With r2SCAN, we obtain for tetragonal HfTaC2 in P4/mmm an interband contribution to ε2 at 3 eV of 8.3 and an interband contribution to ε2 at 5 eV of 11.